Calculated properties

Calculations on HfSi growth by thermal ALD from sequential pulses of HfI4 and SiH4 on Si-terminated HfSi(210) (indexed with b < c < a) (doses: 10 Pa for 2 s then 100 Pa for 10 s, with 5 s purges) with a mean-field microkinetic model on r²SCAN+rVV10//rev-vdW-DF2 (worse than guessing on published processes) (remark: this model missed its lab check; some by-products' volatility is assumed; no growth of HfSi; that may be false, as this functional puts deposition too far uphill) yield a net Hf growth per cycle (100 °C) of 0.00 atoms/nm², a net Si growth per cycle (100 °C) of 0.00 atoms/nm², a net Hf growth per cycle (200 °C) of 0.00 atoms/nm², a net Si growth per cycle (200 °C) of 0.00 atoms/nm², a net Hf growth per cycle (300 °C) of 0.00 atoms/nm² and a net Si growth per cycle (300 °C) of 0.00 atoms/nm².